Simulation summary

formula & space group & system & theory & remark & result \\
\hline
alpha-quartz SiO2 & P3221 & Ga on Si's site next to Ge on Si's site, charge +1, spin 1, about C1 symmetry, nucleus: O with 1 Si at 1.70 Å and 1 Ga at 1.90 Å, 2.84 Å from the atom with the most spin & HSE & - & principal ¹⁷O hyperfine value (smallest in size) 34.6 MHz; principal ¹⁷O hyperfine value (middle in size) 36.3 MHz; principal ¹⁷O hyperfine value (largest in size) -144 MHz; core-polarization part of the isotropic ¹⁷O hyperfine coupling 50.8 MHz \\
surface reaction HCOOH_ads → CHOH_ads + O_ads on Mo(110) with 2.7 × 10¹⁴ cm⁻² of preadsorbed CH$_{2}$CHCH$_{2}$ & - & surface cell area 1.12 nm² & r2SCAN+rVV10//rev-vdW-DF2 & the same calculation in rev-vdW-DF2 missed its lab check on clean surfaces' barriers; an adsorbed state may be short-lived & reverse activation barrier from the separately adsorbed products 1.73 eV \\
interstitially incorporated O close to where an amorphous HfO$_{2}$ film meets a single layer of WS$_{2}$ & - & 0.1 Å into the monolayer WS2 from interface 1, bonded to 1 S at charge 0, bonded to 1 H + 1 Hf at charge -2 & HISS & one site in one model; a metastable level in HSE06; the defect moves or rebonds away from this site; the same calculation in HSE06 missed its lab check & transition level above valence band of monolayer WS2 (-1/-2) 0.39 eV \\
the third intermediate in the aqueous cleavage of the Si-N bond of SiF2-NH in the ring SiF2NH(SiH2NH)2 (a cluster model of silicon nitride) by water (helped by H3PO4) & - & 3 further explicit waters, etchant at 1 mol/L, associative path; at this point: adduct & B3LYP-D4/C-PCM & - & Si-N distance (bond to the leaving group) 1.779 Å \\
ordered In$_{0.5}$Ga$_{0.5}$As & - & As primary knock-on atom (PKA), CuAu-type ordered zinc blende, 2 Ga + 2 In nearest neighbours, 144-atom supercell, 0 K, PKA along [-1 0.25 0.08], 41° from the nearest bond, impact parameter 1.6 Å to the Ga atom 1.9 Å ahead along the path & r2SCAN molecular dynamics & - & greatest kinetic energy of any other atom (after a recoil of 6.91 eV) 1.5 eV; greatest kinetic energy of any other atom (after a recoil of 8.29 eV) 1.7 eV; greatest kinetic energy of any other atom (after a recoil of 9.95 eV) 1.9 eV; greatest kinetic energy of any other atom (after a recoil of 11.9 eV) 2.1 eV; greatest kinetic energy of any other atom (after a recoil of 14.3 eV) 2.3 eV; greatest kinetic energy of any other atom (after a recoil of 15.7 eV) 2.4 eV \\
cubic strontium titanate & Pm$\bar{3}$m, No. 221 & Au substituting for Ti & DD-RSH-CAM & spin-orbit coupling matters here, and is left out; less sure for a partly filled d or f shell; a charge may not be stable & transition level above valence band (-1/-2) 2.70 eV; transition level below conduction band (-1/-2) 1.57 eV; transition level above valence band (-2/-3) 2.79 eV; transition level below conduction band (-2/-3) 1.47 eV \\
CHCHCH on the Al-terminated (10$\bar{1}$1) surface of Ni$_{2}$Al$_{3}$ & - & - & rev-vdW-DF2 & - & shortest bond from adsorbate C to surface Al 2.02 Å; C-H bond length within the adsorbate 1.10 Å; C-C bond length within the adsorbate 1.41 Å \\
the first intermediate in the aqueous cleavage of the Al-N bond of AlF2(H2O)-NHAl(OH)2(H2O) (a cluster model of AlN) by HF2⁻ & - & 3 further explicit waters, etchant at 1 mol/L, a path on which the metal first binds the new group; at this point: with the bond whole and a new group other than water on the metal & ωB97M-V/SMD//B3LYP-D4 & - & Al-N Wiberg bond order (bond to the leaving group) 0.44; intrinsic atomic orbital charge on the central Al 1.57 e; intrinsic atomic orbital charge on the leaving N -1.06 e \\